Calculated properties

When the reaction Si-O + NH3 → Si-NH2 + H-O of one molecule with one Si-O bond in CaMgSi2O6 (amorphous) (at one 1.68 Å bond picked as typical, with the attacked Si bonded to 4 O, and the leaving O to 2 Si and 1 Ca at angles of 89° and 124° to the bond) is calculated with PBE0-D3(BJ) on r²SCAN+rVV10 geometries (remark: a learned potential made the glass), the computed supercell bandgap at the Γ point prior to insertion of the molecule is 6.59 eV, the computed zone-center band gap of the supercell with the intact molecule next to the reaction site is 6.37 eV and the computed cell bandgap at the Γ point after the reaction is 6.57 eV.

We ran PBE0-D3(BJ) on r²SCAN+rVV10 geometries on the reaction Si-C + HBr → Si-Br + H-C of one molecule with one Si-C bond in a-SiOCN containing 11 at.% H (Si40O40N18C10H14 cell) (at one 1.86 Å bond picked as typical, with the attacked Si bonded to 2 O, 1 N and 1 C, and the leaving C to 2 H and 2 Si at angles of 109°, 110° and 112° to the bond) (remark: the glass is a bond-switching model; the highest of 2 saddles; a higher saddle may lie on the way) and found that its computed Γ-point band gap of the cell at the transition state is 5.54 eV.

We ran PBE0-D3(BJ) on r²SCAN+rVV10 geometries on the reaction In-O + HF → In-F + H-O of one molecule with one In-O bond in InGaZnO4 (amorphous) (at one 2.26 Å bond picked as typical, with the attacked In bonded to 6 O, and the leaving O to 2 Zn and 2 In at angles of 90°, 99° and 132° to the bond) (remark: a learned potential made the glass; the molecule falls apart with no barrier) and found that its computed cell bandgap at the Γ point after the reaction is 3.43 eV.

We ran PBE0-D3(BJ) on r²SCAN+rVV10 geometries on the reaction Mg-O + HF → Mg-F + H-O of one molecule with one Mg-O bond in MgAl2O4 (amorphous) (at one 2.09 Å bond picked as typical, with the attacked Mg bonded to 4 O, and the leaving O to 2 Al and 2 Mg at angles of 84°, 102° and 129° to the bond) (remark: a learned potential made the glass; the molecule falls apart with no barrier) and found that its computed cell bandgap at the Γ point after the reaction is 6.12 eV.

When the reaction La-O + HCl → La-Cl + H-O of one molecule with one La-O bond in La2Si2O7 (amorphous) (at one 2.41 Å bond picked for a low transition state, with the attacked La bonded to 7 O, and the leaving O to 1 Si and 2 La at angles of 97° and 121° to the bond) is calculated with PBE0-D3(BJ) on r²SCAN+rVV10 geometries (remark: a learned potential made the glass), the computed supercell bandgap at the Γ point prior to insertion of the molecule is 6.68 eV.

We ran PBE0-D3(BJ) on r²SCAN+rVV10 geometries on the reaction B-N + HBr → B-Br + H-N of one molecule with one B-N bond in amorphous sp²-bonded BN (at one 1.44 Å bond picked for a low transition state, with the attacked B bonded to 3 N, and the leaving N to 3 B at angles of 106° and 112° to the bond) (remark: the glass is a bond-switching model) and found that its computed supercell bandgap at the Γ point prior to insertion of the molecule is 4.03 eV.

We ran PBE0-D3(BJ) on r²SCAN+rVV10 geometries on the reaction Si-O + CH3OH → Si-OCH3 + H-O of one molecule with one Si-O bond in CH2-bridged OSG (SiCOH) with CH2 at 25% of the bridging sites (modeled as Si32C16O48H32) (at one 1.62 Å bond picked as typical, with the attacked Si bonded to 3 O and 1 C, and the leaving O to 2 Si at an angle of 133° to the bond) (remark: the glass is a bond-switching model) and found that its computed supercell bandgap at the Γ point prior to insertion of the molecule is 7.17 eV, its computed zone-center band gap of the supercell with the intact molecule next to the reaction site is 7.33 eV and its computed cell bandgap at the Γ point after the reaction is 7.19 eV.

We ran r²SCAN+rVV10 on the reaction Hf-O + H2 → Hf-H + H-O of one molecule with one Hf-O bond in Hf2Si2O5N2 (amorphous) (at one 1.96 Å bond picked for a low transition state, with the attacked Hf bonded to 4 O and 2 N, and the leaving O to 1 Si and 1 Hf at an angle of 131° to the bond) (remark: a learned potential made the glass; the attacked bond doesn't fully break) and found that its computed Γ-point band gap of the cell at the transition state is 3.32 eV and its computed cell bandgap at the Γ point after the reaction is 3.39 eV.

We ran PBE0-D3(BJ) on r²SCAN+rVV10 geometries on the reaction La-O + NH3 → La-NH2 + H-O of one molecule with one La-O bond in La2Hf2O7 (amorphous) (at one 2.55 Å bond picked as typical, with the attacked La bonded to 8 O, and the leaving O to 1 Hf and 3 La at angles of 101°, 111° and 115° to the bond) (remark: a learned potential made the glass) and found that its computed supercell bandgap at the Γ point prior to insertion of the molecule is 5.87 eV and its computed zone-center band gap of the supercell with the intact molecule next to the reaction site is 5.86 eV.

We ran PBE0-D3(BJ) on r²SCAN+rVV10 geometries on the reaction P=O + H2 → P(H)-OH of one molecule with one P=O bond in phosphosilicate glass with one P to eight Si (modelled as Si32P4O74) (at one 1.45 Å bond picked for a low product, with the attacked P bonded to 4 O, and the double bond's O to 1 P) (remark: the glass is a bond-switching model; the highest of 2 saddles; a higher saddle may lie on the way) and found that its computed Γ-point band gap of the cell at the transition state is 6.73 eV.